r²SCAN gives Zr2InGa2 (space group P4/mbm) an Im ε_inter at ħω = 3 eV of 19 and an Im ε_inter at ħω = 5 eV of 11.
r²SCAN predicts that Sc2Au (space group Pnma) has an Im ε_inter at ħω = 0.5 eV of 36, an Im ε_inter at ħω = 0.75 eV of 24, an Im ε_inter at ħω = 1 eV of 27, an Im ε_inter at ħω = 1.25 eV of 26, an Im ε_inter at ħω = 1.5 eV of 23 and an Im ε_inter at ħω = 2 eV of 16.
r²SCAN gives YMg3Ag (space group P2_1/m) an Im ε_inter at ħω = 0.5 eV of 95, an Im ε_inter at ħω = 0.75 eV of 74, an Im ε_inter at ħω = 1 eV of 43, an Im ε_inter at ħω = 1.25 eV of 27, an Im ε_inter at ħω = 1.5 eV of 22 and an Im ε_inter at ħω = 2 eV of 17.
r²SCAN predicts that A15 V3Rh has an Im ε_inter at ħω = 3 eV of 17 and an Im ε_inter at ħω = 5 eV of 10.
r²SCAN predicts that YPd4Au8 (space group I4/mmm) has an Im ε_inter at ħω = 0.5 eV of 78, an Im ε_inter at ħω = 0.75 eV of 46, an Im ε_inter at ħω = 1 eV of 32, an Im ε_inter at ħω = 1.25 eV of 22, an Im ε_inter at ħω = 1.5 eV of 18 and an Im ε_inter at ħω = 2 eV of 17.
r²SCAN gives Y2Ni4Ge3Sb (space group P-4m2) an Im ε_inter at ħω = 3 eV of 11 and an Im ε_inter at ħω = 5 eV of 9.4.
r²SCAN gives Ag2TeS3 (space group C2/c) an Im ε_inter at ħω = 3 eV of 14 and an Im ε_inter at ħω = 5 eV of 7.2.
r²SCAN gives Sc2WB6 (space group P6/mmm) an Im ε_inter at ħω = 3 eV of 14 and an Im ε_inter at ħω = 5 eV of 9.6.